monoclinic zirconium(IV) oxide, complex formed by Ti at the Zr position and an O vacancy, charge -1, spin 1/2, on the O site with 3 Zr at a mean 2.09 Å, about C1 symmetry, nucleus: Zr with 6 O at 2.04 to 2.29 Å, 3.85 Å from the atom with the most spin / PBEsol on HSE06 geometries (remark: hardly checked against measurements for such a metal; the isotropic part is numerically unsure by about 3 MHz; the isotropic part lacks core polarization) / isotropic ⁹¹Zr HFCC 21.3 MHz
HfZrO4 (space group Pc), Sr on Hf's site next to Y on Hf's site, polar orthorhombic phase, Hf and Zr in alternate (001) planes, charge 0, spin 1/2, about C1 symmetry, nucleus: Zr with 7 O at 2.08 to 2.30 Å, 2.11 Å from the atom with the most spin / r2SCAN on HSE06 geometries (remark: a lower, rearranged state exists; the isotropic part is numerically unsure by about 3 MHz; the isotropic part lacks core polarization; in a test radical the isotropic part was over 25% off the all-electron value) / isotropic ⁹¹Zr HFCC 10.8 MHz
zircon-type ZrSiO4, complex formed by P at the Si position and a H interstitial, charge -1, spin 1/2, about C1 symmetry, nucleus: Zr with 8 O at 2.20 to 2.36 Å, with the most spin / HSE06 (remark: hardly checked against measurements for such a metal; this charge is never the stable one; much of the isotropic part may be the PAW potential's error; the isotropic part is numerically unsure by about 3 MHz; the orbital term is left out, and may be large; the isotropic part lacks core polarization) / isotropic ⁹¹Zr HFCC 162 MHz